With RPBE, we obtain for Al substituting for Ti at the (101) twin boundary in C54 TiSi2 (one solute atom per 0.80 nm², with a the shortest axis and c the longest) (remark: not checked against measurements) a segregation energy at the most stable site, relative to a substitutional site in bulk TiSi₂ (negative = favorable segregation) of -0.22 eV.